First-principles data

compound  space group  theory  ΔE_f [eV per atom]
TlHBr2  I4/mcm, No. 140  MACE-MPA-0 (machine-learned potential)  -0.73
MgHf3C  Pm-3m, No. 221  GGA-PBEsol  -0.33